V₅Se₈ in C2/m
functional: r2SCAN
states at the Fermi level: 0.060 per eV per atom

Sr2LaZn3 in Cmmm
functional: r2SCAN
states at the Fermi level: 0.65 per eV per atom

Nb₄VGa₃ in I4/mcm
functional: r2SCAN
states at the Fermi level: 0.55 per eV per atom

Ba₄GaBi in C2/c
functional: r2SCAN
states at the Fermi level: 0.40 per eV per atom

Zr₂V₃W in R-3m
functional: r2SCAN
states at the Fermi level: 1.37 per eV per atom

NiPd₃Ga in C2/m
functional: r2SCAN
states at the Fermi level: 0.55 per eV per atom

Sr₃Al₂TiO₉ in P-3m1
functional: r2SCAN
states at the Fermi level: 0.38 per eV per atom

Mg₄Au₂In in R-3m
functional: r2SCAN
states at the Fermi level: 0.34 per eV per atom